Calculated properties

orthorhombic BaBr2 (Pnma), (001)-oriented surface, 4.9 Å film / PBEsol+D3(BJ) / theoretical electronic band gap 5.39 eV
Mo3Nb2VS12, sheet / LDA / E_vac − E_F 6.29 eV
TiPtSe3Te, I substituting for Te in a sheet, 1 in 6 / PBEsol (remark: doubtful) / E_vac − E_F 4.76 eV
NiO (R-3m), neutral H interstitial, 28-atom cell, Ni-rich / PBE / formation energy 1.65 eV
Li2Pt3B (P4332), (001)-oriented surface, 6.8 Å film / PBEsol / mean distance to the closest neighbouring atom 2.243 angstrom / z_max − z_min of the slab's atomic positions 6.018 angstrom / shortest interatomic distance d_min 2.033 angstrom
ordered Hf0.5Zr0.5O2 (I41/a), (110)-oriented surface, 5.4 Å film / PBEsol / valence band maximum below the vacuum level 5.29 eV
NaSbSSe (R3m), (11-20) surface, 10.2 Å film / PBE / valence band maximum below the vacuum level 4.70 eV
InAlNSb (R3m), (11-20)-oriented surface, 3.9 Å film / PET-MAD-S 1.6 (machine-learned potential) / surface energy per unit area 0.26 J m⁻²